Calculated properties

1. triclinic Cs4LiSn8TeI3Cl16 (P1): HSEsol enthalpy of formation -1.25 eV atom⁻¹